DFT results

Formula; Case; Theory; Remark; Shortest Ga–O bond [Å]; Longest Ga-O bond distance [Å]; Surface–adsorbate Ga–N bond length [Å]
OH-terminated amorphous InGaZnO4 (6.9 OH nm⁻²); "surface Ga atom (bonded to 3 O, and to N of the adsorbate; 1.3 Å below the adsorbate-free surface's top heavy atom) beside the adsorbed product of the step O-Sn(iPr)(NMe2)2* + H2O → O-Sn(iPr)(NMe2)(OH)* + HNMe2 (earlier: Sn(iPr)(NMe2)3 binds at O-H and loses NMe2 as HNMe2), θ = 0.86 nm⁻²"; r²SCAN+rVV10; "one small patch, and a learned potential made the glass; the surface is metastable, as it has a lower form; the product may have lower forms"; 1.82; 1.89; 1.98